First-principles data

Ag replacing Au (5-fold site) in lanthanum palladium gold germanide La₂PdAu₃Ge₄ (P4mm, No. 99) (on 1 of 12 sublattice sites) was studied in DFT (r2SCAN), where its cell parameter a equals 4.466 Å, its c-axis length equals 10.34 Å, its mean dopant–neighbour distance over the 5 closest atoms equals 2.602 Å and its atomic volume change ΔΩ/Ω0 equals 0.043 %.

Within hybrid DFT (HSE06), a neutral vacancy on the Y sublattice in Na1 P2 S6 Y1 (P1̄, No. 2) (40-atom supercell) is found to have a calculated maximum gap around the Fermi energy of 1.942 eV, a calculated E_LUMO − E_HOMO of 0.247 eV, a total magnetic moment per cell of 1 Bohr magnetons and a maximum local spin moment of 0.281 Bohr magnetons.

Within hybrid DFT (HSE06), the (001) surface of intermetallic LaFeAl₄ (Pmma, No. 51) (13.8 Å thick layer) is found to have a work function φ of 3.1 eV.

The (100) surface of intermetallic CaPd₂In₇ (I4/mmm, No. 139) (6.9 Å thick layer) was studied in DFT (r2SCAN), where its work function φ equals 4.0 eV.

Within PET-OMAD-S (machine-learned potential), Sn replacing Al (next to 12 Al) in intermetallic Cu₂Al₅ (R3̄m, No. 166) (on 1 of 35 sublattice sites) is found to have a substitution energy of 0.8 eV.

The (100) surface of As3 B5 Sb2 (C2, No. 5) (15.7 Å thick layer) was studied in TM, where its electron affinity χ equals 4.9 eV.

Bi replacing In in Cu3Au-type Pt₃In (on 1 of 8 sublattice sites) was studied in vdW-DF3-opt2 (remark: doubtful: it includes the strain energy of another functional's geometry), where its substitution energy equals 1.0 eV.

The (110) surface of intermetallic Ti₄IrAu (P4/mmm, No. 123) (4.3 Å thick layer) was studied in HSEsol (remark: doubtful: it includes the strain energy of another functional's geometry), where its surface energy equals 2.3 J m⁻².

Within BEEF-vdW, the (11-20) surface of YGaSe2 (R-3m) (8.1 Å film) (remark: doubtful: it includes the strain energy of another functional's geometry) is found to have a surface energy of 0.6 J m⁻².

InGa4N4Sb (Imm2) was studied in DFT (r2SCAN), where its mass density equals 6.439 g/cc, its mean NN distance equals 2.070 Å, its cell parameter a equals 3.202 Å, its b equals 18.82 Å, its c-axis length equals 4.892 Å and its mean nearest-neighbour (NN) distance of nitrogen for a coordination number of 4 equals 2.028 Å.

Within r²SCAN+SOC, the (100) surface of intermetallic ScPtIn₂ (I4/mmm, No. 139) (9.0 Å thick layer) is found to have a work function φ of 4.1 eV.

The (100) surface of zirconium mercury sulfide ZrHgS₂ (C2/c, No. 15) (15.5 Å thick layer) was studied in BLYP (remark: doubtful: it includes the strain energy of another functional's geometry), where its surface energy equals 0.3 J m⁻².

Within DFT (LDA), a neutral Sc-on-Ga antisite (site 1 of 2) in ScIn3Ga2N6 (P3m1) (36-atom cell, from the pure elements) (remark: doubtful: it includes the strain energy of another functional's geometry) is found to have a formation enthalpy of -2.8 eV.

Within rMS-RPBEl, the mercury antimonide HgSb₂ (I4₁/amd, No. 141) (remark: doubtful: it includes the strain energy of another functional's geometry) is found to have a formation energy per atom of 0.1 eV atom⁻¹.

The (001) surface of intermetallic V₂Pd₃ (Cmcm, No. 63) (4.3 Å thick layer) was studied in MS-B86bl, where its work function φ equals 4.5 eV.

A neutral vacancy on the Zn sublattice (site 2 of 3) in magnesium cadmium zinc telluride MgCd₂Zn₃Te₆ (Pmm2, No. 25) (24-atom supercell) was studied in DFT (r2SCAN) (remark: doubtful), where its total magnetic moment per cell equals 0.278 Bohr magnetons and its maximum local spin moment equals 0.073 Bohr magnetons.

Within DFT (r2SCAN), a neutral Pd interstitial in SrPdF6 (R-3) (32-atom cell) is found to have a largest displacement magnitude among host-lattice atoms of 1.200 Å.

Within DFT (PBEsol), the (112̄0) surface of barium gold phosphide Ba₂AuP (R3̄m, No. 166) (13.9 Å thick layer) is found to have a surface energy of 0.6 J m⁻².

La replacing Sr in intermetallic BaSr₄Ca₄ (I4/mmm, No. 139) (on 1 of 12 sublattice sites) was studied in r²SCAN+SOC, where its N(E) within ~0.4 eV of EF equals 1.285 states/eV per atom.

The (110) surface of intermetallic AuZn₄Ga (P4/mmm, No. 123) (4.8 Å thick layer) was studied in hybrid DFT (HSE06) (remark: doubtful: it includes the strain energy of another functional's geometry), where its surface energy equals 0.5 J m⁻².

Within hybrid DFT (HSE06), a neutral Hg-on-Te antisite in Cd2 Hg1 Se1 Te2 (C2, No. 5) (24-atom supercell) is found to have a calculated maximum gap around the Fermi energy of 0.207 eV.

Within MS0, K2MnH6 (Fm-3m) is found to have a magnetic moment per atom of 0.3 μB/atom.

Within revTPSS, a neutral N interstitial defect in intermetallic TiNbMo₂Al₁₂ (I4/mmm, No. 139) (32-atom host supercell, chemical potentials taken from the elemental phases) (remark: doubtful: it includes the strain energy of another functional's geometry) is found to have a formation enthalpy of 0.1 eV.

intermetallic Ni₃Al₂ (Fdd2, No. 43) was studied in r²SCAN+rVV10, where its mean atomic volume equals 11 Å^3/atom.